Computed values

## vapor-phase elimination of atomic F from SiH$_2$FI to give SiH$_2$I
B2GP-PLYP-D3(BJ)//ωB97X-D3(BJ) results
remark: not checked against measurements
bond dissociation energy at 0 K: 6.35 eV